{"compound": "the aqueous cleavage of the Si-N bond of Si(NH2)3-NHSi(OH)3 (a cluster model of silicon nitride) by HF with H3O⁺", "system": "3 further explicit waters, etchant at 1 mol/L, its parts already together, associative path", "method": "ωB97M-V/C-PCM//B3LYP-D4", "remark": "this method missed its lab check; the change with temperature is unreliable; probably overstates the barrier, as another protonated group would leave first; another path, with a much lower barrier, may be taken instead; ωB97M-V's Si-N barriers are far below those from measured etch rates", "log10 of the pseudo-first-order Eyring rate constant per bond in s⁻¹ at 80 °C and 1 mol/L preassociated etchant": -1.0}
{"compound": "aqueous cleavage of the Si-N bond of Si(OPO(OH)2)(OH)2-NHSiH3 (a cluster model of nitride in phosphoric acid) by HF2⁻", "system": "plus 3 explicit H2O, etchant conc. 1 M, proceeding associatively", "method": "ωB97M-V/C-PCM//B3LYP-D4", "remark": "this method missed its lab check; the change with temperature is unreliable; ωB97M-V's Si-N barriers are far below those from measured etch rates", "log10 k (Eyring, per bond, k in s⁻¹, 80 °C, 1 M etchant)": 6.1}
{"compound": "aqueous-phase breaking of the Si-H bond of SiH3-H by the F⁻ ion", "system": "plus 3 explicit H2O, etchant conc. 1 M, proceeding associatively", "method": "ωB97M-V/C-PCM//B3LYP-D4", "remark": "this method missed its lab check; the change with temperature is unreliable", "log10 k (Eyring, per bond, k in s⁻¹, 80 °C, 1 M etchant)": -3.4}
{"compound": "Si-O bond breaking by HF(aq) together with H3O⁺(aq) in a cluster model of HSQ (SiH(OH)2-OSiH3)", "system": "associative reaction path, 1 M etchant as a preformed complex, 3 added explicit waters", "method": "ωB97M-V/C-PCM//B3LYP-D4", "remark": "this method missed its lab check; the change with temperature is unreliable", "log10 of the pseudo-first-order Eyring rate constant per bond in s⁻¹ at 80 °C and 1 mol/L preassociated etchant": 1.4}
{"compound": "the aqueous cleavage of the Ge-O bond of GeH3-OH by H3PO4", "system": "3 further explicit waters, etchant at 1 mol/L, associative path", "method": "r2SCAN-D4/SMD//B3LYP-D4", "remark": "this method missed its lab check; the change with temperature is unreliable", "log10 k (Eyring, per bond, k in s⁻¹, 80 °C, 1 M etchant)": 4.6, "log10 k (Eyring, per bond, k in s⁻¹, 160 °C, 1 M etchant)": 4.5}
{"compound": "aqueous cleavage of the Si-H bond of Si(OSiH3)3-H (a cluster model of silicon's native oxide) by water (helped by H3PO4)", "system": "plus 3 explicit H2O, etchant conc. 1 M, proceeding associatively", "method": "LC-ωPBE-D3(BJ)/SMD//B3LYP-D4", "remark": "this method missed its lab check; the change with temperature is unreliable", "log10 k (Eyring, per bond, k in s⁻¹, 80 °C, 1 M etchant)": -4.9, "log10 k (Eyring, per bond, k in s⁻¹, 160 °C, 1 M etchant)": -3.6}
{"compound": "aqueous oxidation of the Si-H bond of SiH(SiH3)2-H (a cluster model of silicon) by H2O2 with NH3", "system": "stepwise oxidation mechanism, with 3 additional explicit waters, etchant as a preformed complex at 1 M", "method": "LC-ωPBE-D3(BJ)/SMD//B3LYP-D4", "remark": "this method missed its lab check; the change with temperature is unreliable", "log10 of the pseudo-first-order Eyring rate constant per bond in s⁻¹ at 80 °C and 1 mol/L preassociated etchant": -8.2}
{"compound": "aqueous oxidation of the Si-H bond of Si(NH2)3-H (a cluster model of hydrogen-rich nitride or polysilazane) by HO2⁻", "system": "multistep oxidation in 1 M etchant with 3 extra explicit solvent waters", "method": "ωB97M-V/C-PCM//B3LYP-D4", "remark": "this method missed its lab check; the change with temperature is unreliable; probably too high, as this functional overestimates saddles with a long O-O bond", "log10 k (Eyring, per bond, k in s⁻¹, 80 °C, 1 M etchant)": 1.2}
{"compound": "acid attack by aqueous H3O⁺ on the silicon nitride model cluster Si(NH2)2F-NHSiH3 with hydrolysis of its Si–N bond", "system": "no further explicit waters, etchant at 1 mol/L, associative path", "method": "PBE0-D3(BJ)/SMD//B3LYP-D4", "remark": "this method missed its lab check; the change with temperature is unreliable; probably overstates the barrier, as another protonated group would leave first; a lower path may exist; with so few waters the separated reactants lie too high, so the etchant seems too reactive; ωB97M-V's Si-N barriers are far below those from measured etch rates", "log10 k (Eyring, per bond, k in s⁻¹, 80 °C, 1 M etchant)": -5.3, "log10 k (Eyring, per bond, k in s⁻¹, 160 °C, 1 M etchant)": -1.9}
{"compound": "aqueous Si(OSiH3)(OH)2-OSiH3 + OH⁻ reaction (Si–O cleavage, SiO2 cluster model)", "system": "plus 3 explicit H2O, etchant conc. 1 M, proceeding associatively", "method": "ωB97M-V/C-PCM//B3LYP-D4", "remark": "this method missed its lab check; the change with temperature is unreliable", "log10 k (Eyring, per bond, k in s⁻¹, 80 °C, 1 M etchant)": 5.0}
{"compound": "aqueous cleavage of the Si-O bond of SiF3-OSO2OH (a cluster model of SiO2 in sulfuric acid) by HF2⁻", "system": "plus 3 explicit H2O, etchant conc. 1 M, proceeding associatively", "method": "ωB97M-V/C-PCM//B3LYP-D4", "remark": "this method missed its lab check; the change with temperature is unreliable", "log10 k (Eyring, per bond, k in s⁻¹, 80 °C, 1 M etchant)": 9.8}
{"compound": "cleavage by aqueous HCl of the Nb–N bond in a NbO(OH)2-NHNbO(OH)2 cluster modeling the oxidized surface of niobium nitride", "system": "3 additional explicit water molecules, 1 M preassociated etchant, incoming ligand binds to the metal first", "method": "ωB97M-V/C-PCM//B3LYP-D4", "remark": "this method missed its lab check; the change with temperature is unreliable; rough, as its top isn't a saddle; the metal has fewer neighbors than in many solids, so may react far more easily than its film; the metal may hold too few waters; ωB97M-V's barriers on metals are below measured ones; forms with a further bridge, which can be much lower, were left out", "log10 of the pseudo-first-order Eyring rate constant per bond in s⁻¹ at 80 °C and 1 mol/L preassociated etchant": 8.8}
{"compound": "water attack on SiH(OH)2–OSiH3 (molecular model of hydridosilsesquioxane) in the aqueous phase with cleavage of the Si–O bond", "system": "microsolvated by 3 additional waters, in pure water, associative channel", "method": "r2SCAN-D4/SMD//B3LYP-D4", "remark": "this method missed its lab check; the change with temperature is unreliable", "log10 of the Eyring rate constant per bond (s⁻¹) in pure water at 80 °C": 1.2, "log10 of the Eyring rate constant per bond (s⁻¹) in pure water at 160 °C": 1.7}
{"compound": "attack of aqueous HF on Ge(SiH3)F2–H (molecular model of SiGe) with Ge–H bond rupture", "system": "plus 3 explicit H2O, etchant conc. 1 M, proceeding associatively", "method": "ωB97M-V/C-PCM//B3LYP-D4", "remark": "this method missed its lab check; the change with temperature is unreliable; ωB97M-V's barriers for Ge and SiGe are far above those from measured etch rates", "log10 k (Eyring, per bond, k in s⁻¹, 80 °C, 1 M etchant)": -6.2}
{"compound": "HF/HCl-induced Si–O scission in SiF3-OSiH3 (a cluster mimicking SiO2) in aqueous medium", "system": "associative reaction path, 1 M etchant as a preformed complex, 3 added explicit waters", "method": "DLPNO-CCSD(T)/CBS//B3LYP-D4 plus ωB97M-V/SMD solvation", "remark": "this method missed its lab check; the change with temperature is unreliable", "log10 of the pseudo-first-order Eyring rate constant per bond in s⁻¹ at 80 °C and 1 mol/L preassociated etchant": 4.8}
{"compound": "aqueous Si-Si cleavage reaction between HCl and the SiH2(SiH3)-SiH3 cluster model of silicon", "system": "3 additional explicit water molecules, 1 M preassociated etchant, direct pathway without adduct formation", "method": "DLPNO-CCSD(T)/CBS//B3LYP-D4 plus ωB97M-V/SMD solvation", "remark": "this method missed its lab check; the change with temperature is unreliable", "log10 of the pseudo-first-order Eyring rate constant per bond in s⁻¹ at 80 °C and 1 mol/L preassociated etchant": -8.1}